Relaxed structures from a DFT study of Mn on Al's site at the As core of the perfect 60° dislocation in AlAs (F-43m)

They can include metastable forms and reference structures, such as a clean host or a free molecule. Learned potentials proposed many of the starting structures, and made any amorphous part.

The defect in the dipole's cell (Al287As288Mn, charge +2, net moment 4 μB), relaxed in r2SCAN:
576
Lattice="18.933 -19.7561 -0.9002 22.6942 19.7561 0.4501 0 0 16.0645" pbc="T T T"
As 24.817 -0.427 -0.241
As 23.021 -3.698 0.002
Al 18.352 -2.865 -0.004
Al 25.333 -2.858 0.008
As 20.884 -6.986 0.147
Al 23.194 -6.163 0.132
As 16.106 -3.742 0.087
As 20.648 -16.87 0.199
Al 23.009 -16.02 0.196
As 23.199 -13.556 0.228
As 18.637 -10.29 0.248
As 25.621 -10.268 0.227
Al 20.942 -9.451 0.21
As 27.971 -6.903 0.199
Al 16.28 -6.199 0.209
As 30.357 -3.416 0.164
Al 11.625 -3.177 0.154
Al 16.133 -16.068 0.253
As 16.295 -13.615 0.304
Al 18.592 -12.752 0.252
Al 25.56 -12.761 0.251
Al 27.962 -9.421 0.273
As 14.044 -7.131 0.338
Al 30.311 -5.981 0.255
Al 14.086 -9.553 0.356
As 11.782 -10.316 0.492
Al 32.899 -2.759 0.452
Al 9.458 -6.378 0.593
As 40.471 -0.441 0.595
Al 35.971 0.431 0.639
As 7.142 -7.061 0.706
As 9.431 -3.969 0.709
As 33.58 -0.363 0.704
As 36.519 2.851 0.775
Al 5.157 -2.855 0.867
Al 32.186 3.939 0.947
Al 34.486 7.026 0.889
Al 1.2 0.454 1.024
As 32.167 6.339 0.997
As 5.768 -0.44 1.073
As 29.923 3.111 1.066
Al 29.842 10.276 1.093
Al 8.165 0.417 1.158
As 8.771 2.768 1.153
Al 27.58 7.079 1.174
As 27.542 9.504 1.193
As 11.331 6.088 1.275
As 25.327 6.191 1.303
Al 13.641 6.973 1.332
As 13.682 9.487 1.266
As 20.68 9.452 1.337
Al 16.025 10.296 1.325
Al 22.987 10.29 1.299
As 23.045 12.749 1.325
As 16.092 12.779 1.32
Al 25.347 13.603 1.276
Mn 11.293 3.503 1.398
Al 25.46 3.746 1.369
As 18.409 6.161 1.393
Al 20.72 6.99 1.373
Al 18.45 13.574 1.352
As 18.654 16.038 1.407
As 25.534 16.061 1.359
Al 21.026 16.883 1.402
As 16.249 2.859 1.491
As 23.218 2.865 1.481
Al 18.564 3.698 1.494
As 14.362 -0.494 1.724
As 28.258 -0.363 1.747
Al 16.651 0.419 1.709
Al 23.631 0.432 1.734
As 21.368 -0.431 1.764
As 19.531 -3.71 2.019
Al 21.812 -2.87 1.987
Al 30.252 0.917 2.009
As 26.619 -3.644 2.059
Al 14.934 -2.911 2.065
Al 28.966 -2.757 2.106
Al 19.537 -16.032 2.216
Al 22.048 -12.733 2.236
As 22.106 -10.265 2.222
Al 24.437 -9.445 2.223
As 17.436 -7.018 2.213
As 24.401 -6.967 2.156
Al 19.717 -6.169 2.151
Al 26.729 -6.124 2.184
As 12.755 -3.904 2.201
As 17.214 -16.91 2.253
As 19.722 -13.572 2.255
Al 15.201 -12.783 2.329
As 15.228 -10.351 2.345
As 29.116 -10.287 2.31
Al 17.501 -9.473 2.263
As 31.482 -6.874 2.291
Al 12.872 -6.338 2.327
Al 33.866 -6.129 2.424
Al 10.628 -9.554 2.519
As 34.034 -3.649 2.468
Al 36.469 -2.866 2.521
As 10.598 -7.141 2.575
As 37.027 -0.443 2.638
Al 39.399 0.417 2.615
Al 6.053 -6.228 2.74
As 6.152 -3.783 2.847
Al 8.464 -3.111 2.792
Al 32.657 0.692 2.751
Al 35.516 3.774 2.803
As 33.224 3.06 2.928
As 35.592 6.201 2.877
As 2.267 -0.406 3.026
Al 4.616 0.477 3.028
Al 31.029 7.096 3.026
As 5.198 2.893 3.111
Al 7.624 3.661 3.134
Al 28.775 3.901 3.103
As 30.994 9.507 3.079
As 9.103 -0.745 3.214
As 7.784 6.145 3.17
As 28.737 6.311 3.163
Al 10.162 6.949 3.235
Al 26.41 10.312 3.217
Al 24.173 7.012 3.316
As 17.192 9.454 3.339
As 24.125 9.463 3.298
Al 19.522 10.274 3.346
Al 12.507 10.353 3.253
As 26.443 12.754 3.266
Al 21.916 13.578 3.341
As 26.606 2.908 3.379
As 14.88 6.142 3.357
As 21.89 6.166 3.383
Al 17.212 6.978 3.388
As 19.589 12.74 3.357
As 22.119 16.037 3.402
Al 24.445 16.917 3.368
As 12.715 2.732 3.451
As 19.771 2.867 3.523
Al 15.015 3.661 3.487
Al 22.053 3.711 3.476
As 17.885 -0.434 3.742
Al 20.164 0.426 3.73
Al 27.047 0.498 3.713
As 24.821 -0.427 3.78
Al 13.336 0.406 3.758
As 23.026 -3.699 4.025
Al 18.351 -2.868 4.001
Al 25.336 -2.859 4.028
As 16.105 -3.749 4.075
As 20.645 -16.87 4.22
Al 23.004 -16.018 4.219
As 23.198 -13.554 4.246
As 25.617 -10.264 4.245
Al 20.943 -9.452 4.229
As 20.887 -6.987 4.169
As 27.97 -6.901 4.218
Al 16.28 -6.208 4.216
Al 23.197 -6.164 4.151
As 30.356 -3.417 4.181
Al 16.133 -16.069 4.276
As 16.295 -13.616 4.331
Al 18.593 -12.752 4.271
Al 25.557 -12.754 4.264
As 18.638 -10.291 4.271
Al 27.958 -9.417 4.293
As 14.037 -7.128 4.312
Al 30.31 -5.982 4.272
Al 11.687 -3.353 4.304
Al 14.084 -9.553 4.352
As 11.331 -0.933 4.356
As 11.78 -10.314 4.508
Al 32.898 -2.759 4.469
Al 9.447 -6.437 4.622
As 40.475 -0.442 4.616
As 7.127 -7.085 4.728
As 33.577 -0.363 4.721
Al 35.968 0.431 4.657
As 9.439 -4.043 4.758
As 36.519 2.85 4.794
Al 5.127 -2.849 4.855
Al 34.486 7.026 4.904
As 5.659 -0.415 5.031
Al 32.186 3.939 4.963
As 32.167 6.34 5.013
Al 8.01 0.438 5.063
Al 1.206 0.453 5.051
As 29.924 3.111 5.083
Al 29.836 10.256 5.109
As 8.831 2.79 5.152
Al 27.577 7.071 5.189
As 27.534 9.494 5.209
Al 11.371 3.506 5.347
As 11.323 6.035 5.286
As 25.323 6.186 5.319
Al 13.664 6.948 5.343
As 13.67 9.465 5.28
Al 16.019 10.283 5.339
Al 22.987 10.29 5.314
As 23.041 12.749 5.339
As 16.087 12.769 5.337
Al 25.342 13.604 5.286
Al 25.458 3.742 5.385
As 18.413 6.164 5.408
Al 20.723 6.992 5.388
As 20.681 9.453 5.353
Al 18.447 13.569 5.369
As 18.653 16.034 5.425
As 25.512 16.062 5.359
Al 21.026 16.882 5.423
As 16.279 2.856 5.522
As 23.215 2.862 5.497
Al 18.586 3.705 5.519
Al 16.746 0.424 5.74
Al 23.621 0.428 5.748
As 14.494 -0.522 5.782
As 21.353 -0.432 5.777
As 28.262 -0.363 5.765
As 19.519 -3.709 6.035
Al 21.804 -2.871 6.003
Al 30.254 0.919 6.03
As 26.621 -3.644 6.078
Al 14.995 -2.952 6.091
Al 28.968 -2.758 6.124
Al 19.537 -16.032 6.236
As 22.107 -10.265 6.241
Al 24.436 -9.445 6.243
As 17.426 -7.012 6.232
As 24.403 -6.968 6.174
Al 19.711 -6.168 6.167
Al 26.73 -6.123 6.203
As 17.215 -16.915 6.272
As 19.724 -13.573 6.273
Al 15.196 -12.765 6.347
Al 22.049 -12.732 6.255
As 29.12 -10.311 6.317
Al 17.495 -9.469 6.281
As 31.48 -6.882 6.306
As 12.876 -4.056 6.268
As 15.213 -10.325 6.365
Al 12.916 -6.455 6.366
Al 33.863 -6.134 6.44
Al 10.626 -9.568 6.544
As 34.031 -3.653 6.484
Al 36.467 -2.869 6.538
As 10.609 -7.16 6.602
Al 39.396 0.414 6.633
As 37.025 -0.445 6.654
Al 6.029 -6.243 6.752
As 6.07 -3.802 6.843
Al 8.355 -3.123 6.761
Al 32.659 0.693 6.77
Al 35.516 3.777 6.82
As 11.163 -0.898 6.913
As 33.224 3.063 6.945
As 35.591 6.205 6.895
Al 31.027 7.093 7.044
As 8.776 -0.695 7.07
As 2.288 -0.407 7.054
Al 4.649 0.473 7.07
As 5.228 2.891 7.119
Al 28.774 3.901 7.119
As 30.991 9.502 7.098
Al 7.654 3.664 7.157
As 7.779 6.145 7.187
As 28.735 6.31 7.18
Al 26.404 10.305 7.233
Al 10.153 6.923 7.272
Al 24.173 7.01 7.333
As 24.121 9.459 7.315
Al 12.507 10.343 7.27
As 26.425 12.744 7.281
As 12.654 2.799 7.442
As 26.606 2.907 7.395
As 14.884 6.149 7.379
As 21.889 6.165 7.4
Al 17.222 6.98 7.406
As 17.192 9.454 7.356
Al 19.524 10.275 7.362
As 19.592 12.741 7.374
Al 21.92 13.579 7.358
As 22.129 16.039 7.421
Al 24.46 16.917 7.392
As 19.779 2.866 7.546
Al 15.022 3.676 7.489
Al 22.059 3.712 7.496
Al 13.197 0.411 7.644
Al 27.046 0.497 7.727
As 17.897 -0.434 7.79
As 24.819 -0.427 7.793
Al 20.174 0.426 7.762
As 23.024 -3.7 8.038
Al 18.357 -2.87 8.032
Al 25.334 -2.858 8.042
As 16.111 -3.748 8.13
Al 11.6 -3.174 8.114
As 20.658 -16.87 8.233
Al 23.024 -16.021 8.234
Al 20.942 -9.451 8.245
As 20.886 -6.987 8.183
As 27.972 -6.911 8.231
Al 16.282 -6.205 8.246
Al 23.196 -6.164 8.167
As 30.357 -3.42 8.197
Al 16.13 -16.069 8.289
As 16.295 -13.616 8.34
As 23.2 -13.557 8.263
Al 18.593 -12.752 8.287
Al 25.557 -12.757 8.292
As 18.638 -10.291 8.284
As 25.619 -10.268 8.262
Al 27.962 -9.431 8.308
Al 30.31 -5.987 8.288
Al 14.085 -9.548 8.398
As 14.041 -7.123 8.393
As 11.783 -10.316 8.532
Al 32.899 -2.761 8.486
Al 9.46 -6.365 8.62
As 40.475 -0.443 8.632
As 7.144 -7.052 8.736
As 9.419 -3.947 8.725
As 33.58 -0.365 8.738
Al 35.971 0.429 8.674
As 36.517 2.849 8.809
Al 5.151 -2.845 8.894
Al 34.487 7.025 8.925
Al 32.185 3.94 8.981
As 32.168 6.34 9.031
As 5.748 -0.418 9.063
Al 1.205 0.453 9.067
As 29.923 3.112 9.099
Al 29.845 10.282 9.125
Al 8.151 0.425 9.156
As 8.847 2.806 9.182
Al 27.582 7.082 9.206
As 27.544 9.508 9.225
As 11.325 6.044 9.319
As 25.329 6.193 9.335
As 13.672 9.467 9.299
Al 22.986 10.29 9.332
Al 25.346 13.606 9.308
Al 11.352 3.524 9.403
Al 25.464 3.748 9.402
As 18.41 6.16 9.426
Al 13.669 6.953 9.372
Al 20.722 6.99 9.405
As 20.68 9.452 9.369
Al 16.021 10.284 9.358
As 23.044 12.75 9.357
As 16.087 12.769 9.353
Al 18.447 13.57 9.385
As 18.653 16.034 9.441
As 25.53 16.065 9.386
Al 21.027 16.881 9.438
As 16.253 2.858 9.528
As 23.223 2.866 9.514
Al 18.573 3.699 9.529
As 14.328 -0.492 9.732
Al 16.632 0.413 9.727
As 21.369 -0.432 9.796
As 28.259 -0.363 9.78
Al 23.632 0.432 9.766
Al 21.812 -2.871 10.021
Al 30.252 0.918 10.043
As 19.53 -3.71 10.056
As 26.619 -3.645 10.091
Al 14.909 -2.913 10.09
Al 28.966 -2.758 10.138
Al 19.538 -16.034 10.246
As 24.402 -6.969 10.19
Al 19.717 -6.169 10.185
Al 26.729 -6.125 10.215
As 12.7 -3.833 10.225
As 17.215 -16.912 10.284
As 19.724 -13.574 10.288
Al 22.049 -12.734 10.272
As 22.107 -10.266 10.257
As 29.121 -10.308 10.336
Al 17.501 -9.472 10.298
Al 24.436 -9.447 10.261
As 17.437 -7.017 10.25
As 31.481 -6.881 10.323
Al 15.2 -12.781 10.363
As 15.228 -10.349 10.382
Al 12.851 -6.281 10.36
Al 33.865 -6.133 10.457
As 34.034 -3.652 10.501
Al 10.627 -9.535 10.552
As 10.591 -7.119 10.609
Al 36.471 -2.868 10.555
As 37.03 -0.445 10.671
Al 39.404 0.414 10.652
Al 6.052 -6.216 10.771
Al 8.452 -3.057 10.809
Al 32.656 0.692 10.784
Al 35.515 3.774 10.837
As 6.151 -3.774 10.868
As 35.592 6.201 10.912
As 33.223 3.061 10.961
As 9.098 -0.706 11.1
As 2.294 -0.408 11.06
Al 4.657 0.464 11.074
As 5.234 2.885 11.136
Al 28.776 3.905 11.136
Al 31.03 7.104 11.058
As 30.996 9.516 11.112
Al 7.663 3.66 11.202
As 7.782 6.142 11.21
As 28.739 6.315 11.196
Al 26.411 10.316 11.249
Al 10.155 6.927 11.311
Al 24.175 7.014 11.348
As 24.127 9.465 11.33
Al 12.508 10.345 11.291
As 26.445 12.758 11.296
As 12.661 2.756 11.44
As 26.608 2.91 11.412
As 14.884 6.146 11.402
As 21.891 6.167 11.416
Al 17.22 6.98 11.425
As 17.192 9.454 11.374
Al 19.523 10.275 11.379
As 19.591 12.741 11.39
Al 21.919 13.579 11.374
As 22.126 16.038 11.436
Al 24.456 16.917 11.405
Al 15.007 3.67 11.505
Al 22.057 3.712 11.508
As 19.776 2.867 11.553
Al 27.048 0.499 11.745
As 17.871 -0.43 11.764
As 24.822 -0.426 11.812
Al 13.251 0.355 11.77
Al 20.154 0.423 11.755
Al 18.333 -2.865 12.029
As 16.084 -3.742 12.104
As 23.026 -3.698 12.058
Al 25.336 -2.858 12.059
As 20.649 -16.873 12.245
Al 23.01 -16.028 12.242
As 20.887 -6.986 12.202
As 27.97 -6.902 12.244
Al 16.27 -6.198 12.246
Al 23.197 -6.163 12.184
As 30.356 -3.417 12.212
Al 16.133 -16.069 12.306
As 23.201 -13.562 12.278
Al 18.593 -12.752 12.302
Al 25.561 -12.763 12.317
As 18.64 -10.291 12.303
As 25.619 -10.271 12.278
Al 20.944 -9.451 12.263
Al 27.959 -9.418 12.322
As 14.023 -7.106 12.333
Al 30.31 -5.983 12.303
As 16.297 -13.617 12.361
Al 14.077 -9.534 12.379
Al 11.665 -3.2 12.356
As 11.778 -10.305 12.538
Al 32.898 -2.76 12.5
As 11.235 -0.806 12.497
As 40.49 -0.443 12.649
Al 9.445 -6.387 12.653
Al 35.968 0.43 12.688
As 7.132 -7.068 12.759
As 9.436 -3.991 12.777
As 33.577 -0.363 12.753
As 36.52 2.849 12.825
Al 5.147 -2.846 12.893
Al 34.485 7.034 12.935
Al 32.186 3.943 12.996
As 32.167 6.344 13.045
As 5.72 -0.425 13.076
Al 1.228 0.447 13.087
Al 8.114 0.375 13.07
As 29.924 3.114 13.116
Al 29.838 10.272 13.141
As 8.844 2.766 13.207
Al 27.578 7.077 13.222
As 27.538 9.501 13.241
As 11.325 6.033 13.341
As 13.671 9.468 13.317
Al 22.989 10.292 13.346
Al 25.348 13.607 13.32
Al 11.369 3.497 13.415
Al 25.458 3.744 13.418
As 18.415 6.168 13.443
As 25.325 6.189 13.351
Al 13.662 6.951 13.393
Al 20.725 6.995 13.421
As 20.683 9.455 13.385
Al 16.02 10.285 13.376
As 16.089 12.77 13.37
As 23.046 12.751 13.371
Al 18.449 13.571 13.402
As 25.528 16.064 13.395
As 16.274 2.863 13.536
As 23.215 2.864 13.529
Al 18.58 3.708 13.539
As 18.658 16.035 13.458
Al 21.033 16.882 13.457
As 14.493 -0.498 13.809
As 21.346 -0.43 13.806
As 28.263 -0.362 13.797
Al 16.734 0.427 13.768
Al 23.616 0.428 13.778
Al 21.797 -2.869 14.032
As 19.511 -3.705 14.062
As 26.622 -3.644 14.108
Al 14.967 -2.929 14.12
Al 30.254 0.921 14.062
As 24.404 -6.967 14.206
Al 19.707 -6.164 14.197
Al 26.731 -6.123 14.233
Al 28.968 -2.757 14.155
As 17.217 -16.915 14.3
Al 19.539 -16.033 14.262
As 19.725 -13.574 14.303
Al 22.049 -12.734 14.284
As 22.109 -10.266 14.271
As 29.116 -10.292 14.342
Al 17.493 -9.465 14.311
Al 24.439 -9.445 14.275
As 17.422 -7.008 14.259
As 31.481 -6.875 14.338
As 12.845 -4.027 14.298
Al 15.195 -12.763 14.374
As 15.212 -10.323 14.386
Al 12.908 -6.421 14.387
Al 33.865 -6.13 14.472
As 34.032 -3.65 14.515
Al 10.623 -9.553 14.572
As 10.604 -7.144 14.627
Al 36.468 -2.867 14.568
As 37.026 -0.444 14.683
Al 39.398 0.414 14.66
Al 6.036 -6.232 14.788
Al 8.388 -3.099 14.811
Al 32.658 0.694 14.8
Al 35.517 3.779 14.85
As 6.097 -3.793 14.885
As 35.591 6.207 14.924
As 33.225 3.063 14.976
As 2.315 -0.41 15.093
Al 4.69 0.454 15.109
As 5.204 2.881 15.146
Al 31.027 7.097 15.075
As 30.991 9.507 15.129
As 11.252 -0.946 15.18
As 8.857 -0.69 15.158
Al 7.624 3.627 15.207
Al 28.773 3.903 15.152
As 7.789 6.123 15.225
As 28.736 6.312 15.212
Al 10.163 6.944 15.335
As 24.123 9.461 15.347
Al 26.407 10.309 15.266
Al 12.506 10.352 15.306
As 26.432 12.749 15.314
As 26.605 2.908 15.427
As 14.886 6.153 15.419
As 21.89 6.166 15.432
Al 17.216 6.984 15.439
Al 24.173 7.011 15.365
As 17.196 9.459 15.39
Al 19.526 10.278 15.394
As 19.596 12.744 15.406
Al 21.924 13.581 15.39
Al 24.472 16.917 15.425
As 12.684 2.801 15.454
Al 15.002 3.671 15.5
Al 22.053 3.713 15.526
As 22.137 16.04 15.454
As 19.771 2.869 15.572
Al 13.22 0.441 15.705
As 17.897 -0.429 15.822
Al 20.17 0.429 15.794
Al 27.044 0.498 15.758
